First-principles data

Task: estimate the DFT-r2SCAN result for AsSc2Te (P6_3/mmc).
Answer: bulk modulus B0 80 GPa

Q: What does PET-OMAD-S (machine-learned potential) give for Ge2HgMgP4 (I-4)?
A: The bulk modulus B0 is 71 GPa.

Task: estimate the PET-OMat-S (machine-learned potential) result for Ru3Ti4 (R-3).
Answer: bulk modulus B0 187 GPa

Q: What does DFT-PBEsol give for Mg3Pt2Cd2 (R-3m)?
A: The bulk modulus B0 is 89 GPa.

Q: What does DFT-PBEsol give for ScPdLiAl (F-43m) (on the lattice of ScNiLiAl)?
A: The bulk modulus B0 is 141 GPa.

Q: What does SevenNet-l3i5 (machine-learned potential) give for TaAg (P4/mmm)?
A: The bulk modulus B0 is 165 GPa.

Q: What does DFT-PBEsol give for Cu4GaMg3 (I4/mmm)?
A: The bulk modulus B0 is 87 GPa.

Q: What does SevenNet-l3i5 (machine-learned potential) give for Co3Ni5Sn4 (P3m1)?
A: The bulk modulus B0 is 134 GPa.